DFT results

crystal; space group; system; functional; result
InGa2As3; P3m1; +0.8% biaxial strain in the (10-10) plane; GFN1-xTB (tight binding); "elastic strain energy 0.968 meV/atom; direction-averaged in-plane stress σip (positive for tension) 0.804 GPa"
Fe2AsI; -; 2D sheet, -0.5% uniaxial strain in its plane, at right angles to a shortest lattice vector; PET-OMat-S (machine-learned potential); "elastic strain energy 0.081 meV/atom; uniaxial membrane stress (negative in compression) -0.160 N/m"
CdHgSeTe; P3m1; -1.5% uniaxial strain along [0001], other dimensions held; Stillinger-Weber (force field); "elastic strain energy 1.787 meV/atom; uniaxial stress (+ tensile, − compressive) -1.248 GPa"
W2SeTe3; -; 2D sheet, +3% uniaxial strain in its plane, at right angles to a shortest lattice vector; LDA; "elastic strain energy 9.139 meV/atom; uniaxial membrane stress (negative in compression) 2.848 N/m"
RuCoNiSi6; P3m1; -1.5% biaxial strain in the (0001) plane; MACE-MPA-0 (machine-learned potential); "elastic strain energy 3.677 meV/atom; direction-averaged in-plane stress σip (positive for tension) -2.845 GPa"
Hf2ZrTiO8; I-42m; -2% uniaxial strain along [110]; PET-OMAD-S (machine-learned potential); "elastic strain energy -0.089 meV/atom; uniaxial stress (+ tensile, − compressive) -0.326 GPa"
Zn2As2O7; C2/m; +0.5% biaxial strain in the (100) plane; PET-OMat-S+D3(BJ) (machine-learned potential); "elastic strain energy 0.369 meV/atom; direction-averaged in-plane stress σip (positive for tension) 0.930 GPa"
In3GaO6; R3; +1% biaxial strain in the (0001) plane; PBE; "elastic strain energy 2.295 meV/atom; direction-averaged in-plane stress σip (positive for tension) 3.155 GPa"